| crystal | symmetry | case | functional | net spin within the atom's Voronoi cell [electrons] |
|---|---|---|---|---|
| diamond cubic Si | Fd-3m | Cu on Si's site, charge -2, spin 1/2, about Cs symmetry, nucleus: Si with 4 Si at 2.36 Å, 7.54 Å from the atom with the most spin, mean of 2 alike | PBEsol on HSE06 geometries | 0.020 |